Compound  System  Functional  Remark  Surface stress f_xx (x along the 5.08 Å cell edge, tensile > 0) [N/m]  Surface stress in the in-plane direction orthogonal to the 5.08 Å edge of the surface cell (positive values tensile) [N/m]  Magnitude of the surface shear stress along the 5.08 Å cell edge [N/m]
free-standing (110) slab of polar orthorhombic (Pca21) ZrO2 with 8 cation layers  polar axis along [001], (1×2) surface cell, no adsorbates  r2SCAN+rVV10  not checked against measurements  -2.31  0.76  0.00